{"compound": "Sr13Al6Ge8O", "space_group": "C2/m", "method": "r²SCAN", "plasma frequency [eV]": 1.55, "rms Fermi velocity [×10⁵ m/s]": 3.29, "resistivity times mean free path [×10⁻¹⁶ Ω m²]": 75.3, "lowest plasma frequency [eV]": 0.32, "highest plasma frequency [eV]": 2.49, "resistivity times mean free path along best axis [×10⁻¹⁶ Ω m²]": 31.6}